DFT results

6H-perovskite Ba3YRu2O9 by DFT (r2SCAN) => G 55.9 GPa, elastic modulus 147 GPa, Poisson's coefficient ν 0.31, ρ_calc 6.43 g/cm^3, modulus of hydrostatic compression 130 GPa, Ranganathan–Ostoja-Starzewski anisotropy index 0.23
Hf6Zr2Mn (P-62m, No. 189) by DFT (r2SCAN) => number of electrons in occupied 5d states per Hf atom 3.0, normalized first moment of the occupied Hf 5d projected density of states about EF -1.66 eV, number of electrons in occupied 4d states per Zr atom 3.2, normalized first moment of the occupied Zr 4d projected density of states about EF -1.57 eV, number of electrons in occupied 3d states per Mn atom 5.5, normalized first moment of the occupied Mn 3d projected density of states about EF -2.89 eV